1. CuTaO3 [R-3c]: DFT-PBE shear modulus (VRH average) 63.13 GPa, Hill Young's modulus E_H 172.6 GPa, largest normal-mode wavenumber at the simulation cell's Brillouin-zone center 809.6 cm^-1, Poisson's ratio (Voigt–Reuss–Hill average) 0.367, v_L (polycrystal) 5.912 km/s, aggregate shear-wave velocity V_S 2.713 km/s
2. Al2GaInSb4 [P-4m2, #115]: PET-MAD-S 1.6 (machine-learned potential) shear modulus (VRH average) 24.74 GPa, Hill Young's modulus E_H 63.35 GPa, elastic stiffness constant C11 86.48 GPa, elastic stiffness constant C12 20.78 GPa, elastic stiffness constant C13 36.85 GPa, elastic stiffness constant C33 70.27 GPa
3. ordered GaAs0.5Sb0.5 [P-4m2, #115], fixed In2AsSb cell: PET-OMat-S (machine-learned potential) shear modulus (VRH average) 23.00 GPa, Hill Young's modulus E_H 47.37 GPa, elastic stiffness constant C11 49.19 GPa, elastic stiffness constant C12 -2.45 GPa, elastic stiffness constant C13 4.19 GPa, elastic stiffness constant C33 40.90 GPa
4. ordered Sc0.5In0.5N [C2, #5]: DFT-PBE shear modulus (VRH average) 103.2 GPa, Hill Young's modulus E_H 259.3 GPa
5. PtCuCo [P63/mmc, #194]: MACE-MPA-0 (machine-learned potential) shear modulus (VRH average) 31.73 GPa, Hill Young's modulus E_H 89.84 GPa, elastic stiffness constant C11 248.0 GPa, elastic stiffness constant C12 211.4 GPa, elastic stiffness constant C13 76.02 GPa, elastic stiffness constant C33 375.4 GPa
6. SnCdSeTe [P3m1, #156]: PET-OMAD-S (machine-learned potential) shear modulus (VRH average) 6.86 GPa, Hill Young's modulus E_H 19.23 GPa, elastic stiffness constant C11 53.54 GPa, elastic stiffness constant C12 50.02 GPa, elastic stiffness constant C13 14.76 GPa, elastic stiffness constant C33 44.03 GPa
7. MoSSe [P-3m1]: PBE+D3(BJ) shear modulus (VRH average) 42.99 GPa, Hill Young's modulus E_H 103.8 GPa, elastic stiffness constant C11 207.3 GPa, elastic stiffness constant C12 47.15 GPa, elastic stiffness constant C13 12.35 GPa
8. TaWSi2 [Pmc21, #26]: MACE-MPA-0 (machine-learned potential) shear modulus (VRH average) 78.86 GPa, Hill Young's modulus E_H 210.9 GPa, Poisson's ratio (Voigt–Reuss–Hill average) 0.337, v_L (polycrystal) 5.190 km/s, aggregate shear-wave velocity V_S 2.572 km/s, elastic Debye temperature θ_D 351.2 K